{"formula": "tetragonal YGeS", "sg": "P4/nmm", "xc": "HSE06", "average volume per atom [Å^3/atom]": 20.8}
{"formula": "orthorhombic PtAg2", "sg": "Cmcm", "xc": "LDA", "remark": "doubtful: it includes the strain energy of another functional's geometry", "formation energy per atom [eV per atom]": 0.06}
{"formula": "Al3PSb2", "sg": "Imm2", "case": "+4.5% biaxial strain in the (001) plane", "xc": "r²SCAN", "lowest optical phonon frequency at Γ (imaginary shown as negative) [cm^-1]": 77.26, "lattice thermal conductivity at 300 K, averaged over x, y and z [W/m·K]": 28.16, "mean κ_lat of the monoisotopic crystal at T = 300 K [W/m·K]": 28.70}
{"formula": "monoclinic La3YIn4S12", "sg": "Pm", "xc": "r²SCAN", "remark": "without LO-TO splitting", "maximum zone-center phonon frequency (no LO-TO splitting) [cm^-1]": 326}
{"formula": "rhombohedral lunar caustic", "sg": "R-3c", "xc": "PBEsol+D3(BJ)", "formation energy per atom [eV per atom]": -0.38, "observed": "AgNO3 (Pbca): formation enthalpy = -124.39 kJ/mol, or -0.25784 eV/atom (298.15 K)"}
{"formula": "monoclinic Mg3Cu6Al2Ga", "sg": "C2/m", "xc": "PBEsol", "average volume per atom [Å^3/atom]": 13.8}
{"formula": "rock-salt indium(II) selenide", "case": "+2.25% isotropic strain within the (001) plane", "xc": "PBEsol", "calculated band-gap energy [eV]": 0.00, "observed": "unstrained InSe (phase not stated): band gap = 1.32 eV (0 K)"}
{"formula": "monoclinic LuSeO3F", "sg": "P21/m", "xc": "mBEEF", "remark": "doubtful: it includes the strain energy of another functional's geometry", "formation energy per atom [eV per atom]": -2.61}
{"formula": "orthorhombic PdRh3Co6", "sg": "Amm2", "xc": "BEEF-vdW", "DOS near EF (about ±0.4 eV) [states/eV per atom]": 1.297, "spin polarization ratio near the Fermi energy [%]": -32.19, "maximum local spin moment [Bohr magnetons]": 1.770}
{"formula": "tetragonal Cs2SrSnTe4", "sg": "I-42m", "xc": "PET-MAD-S 1.6 (machine-learned potential)", "bulk modulus B0 [GPa]": 15}
{"formula": "tetragonal Mg6LaTi", "sg": "P4/mmm", "xc": "PBEsol", "remark": "not the ground state", "elastic constant C13 [GPa]": 29.99, "elastic constant C33 [GPa]": 59.63, "elastic constant C44 [GPa]": 43.81, "νH": 0.219, "polycrystalline longitudinal elastic wave velocity vl [km s⁻¹]": 5.129, "transverse sound velocity vt of the polycrystalline aggregate [km s⁻¹]": 3.077}
{"formula": "monoclinic ZnC2N2S2", "sg": "C2/m", "xc": "r2SCAN+rVV10", "remark": "doubtful", "hole effective mass (harmonic mean over directions) [m₀]": 0.994}
{"formula": "orthorhombic Y2MnV3Al4C2", "sg": "Fmmm", "xc": "r²SCAN", "remark": "not the ground state", "net magnetization [μB/atom]": 0.33}
{"formula": "ScIr3C", "sg": "Pm-3m", "xc": "GAM", "calculated band-gap energy [eV]": 0.00}
{"formula": "MgCaO2", "sg": "R-3m", "case": "-2.4% biaxial strain in the (0001) plane, other dimensions held", "xc": "PBEsol", "remark": "without LO-TO splitting", "maximum zone-center phonon frequency (no LO-TO splitting) [cm^-1]": 541}
{"formula": "monoclinic La4Ni3PtZn2", "sg": "Cm", "xc": "r²SCAN", "bulk modulus B0 [GPa]": 80}
{"formula": "Rb2LaBiTeS3", "sg": "Pm", "xc": "r²SCAN", "static εr": 25.5}
{"formula": "tetragonal Mg6LaHf", "sg": "P4/mmm", "xc": "BLYP", "calculated band-gap energy [eV]": 0.00}
{"formula": "tetragonal Li2RaGeSe4", "sg": "I-42m", "case": "+1.6% biaxial strain in (001), no Poisson relaxation", "xc": "r2SCAN+D3(BJ)-ATM", "energy relative to the unstrained structure [meV per atom]": 3.808, "average in-plane stress (σxx + σyy)/2 (tensile > 0) [GPa]": 1.385}
{"formula": "tetragonal Li2InAlSe4", "sg": "I-4", "xc": "r²SCAN", "lowest optical phonon frequency at Γ (imaginary shown as negative) [cm^-1]": 72.14}
{"formula": "hexagonal Na2AuCuTe2", "sg": "P-6m2", "xc": "PBEsol", "lowest optical phonon frequency at Γ (imaginary shown as negative) [cm^-1]": -29.32}
{"formula": "MnCrB2", "sg": "Amm2", "xc": "PET-OMat-S (machine-learned potential)", "remark": "without LO-TO splitting", "maximum zone-center phonon frequency (no LO-TO splitting) [cm^-1]": 784}
{"formula": "Ta5Zn", "sg": "P-62m", "xc": "PET-MAD-S 1.6 (machine-learned potential)", "elastic constant C11 [GPa]": 68.19, "elastic constant C12 [GPa]": 317.4, "elastic constant C13 [GPa]": 103.6, "elastic constant C33 [GPa]": 251.7, "elastic constant C44 [GPa]": 23.13}
{"formula": "hexagonal Sc2SbSe", "sg": "P-6m2", "xc": "LDA", "average volume per atom [Å^3/atom]": 21.9}
{"formula": "BiP5", "sg": "Cm", "xc": "r2SCAN+D3(BJ)", "calculated minimum vertical band gap [eV]": 0.604}
{"formula": "orthorhombic Ti3Al5", "sg": "Pmm2", "xc": "HSE06", "remark": "doubtful: it includes the strain energy of another functional's geometry", "formation energy per atom [eV per atom]": -0.26}
{"formula": "Mo2Ru", "sg": "P-3m1", "xc": "TPSS", "DOS near EF (about ±0.2 eV) [states/eV per atom]": 1.235}
{"formula": "MgCdO2", "sg": "Pmmn", "xc": "PBEsol", "lowest optical phonon frequency at Γ (imaginary shown as negative) [cm^-1]": 94.00, "mean electronic dielectric constant ε∞": 4.832, "lattice thermal conductivity at 300 K, averaged over x, y and z [W/m·K]": 6.549, "mean κ_lat of the monoisotopic crystal at T = 300 K [W/m·K]": 6.606, "long-wavelength index of refraction (isotropic average)": 2.198}
{"formula": "orthorhombic MgSi2O5", "sg": "Cmcm", "xc": "r2SCAN+rVV10", "hole effective mass (harmonic mean over directions) [m₀]": 2.750}
{"formula": "cubic Ti3Pt", "sg": "Pm-3n", "case": "at 3 GPa", "xc": "r2SCAN+SOC", "DOS near EF (about ±0.2 eV) [states/eV per atom]": 1.153}
{"formula": "hexagonal TaRu3Co2", "sg": "P-6m2", "xc": "PBEsol", "formation energy per atom [eV per atom]": 0.17}
{"formula": "orthorhombic Si2ZrTiO8", "sg": "Cmm2", "xc": "PET-OMAD-S (machine-learned potential)", "average volume per atom [Å^3/atom]": 9.6}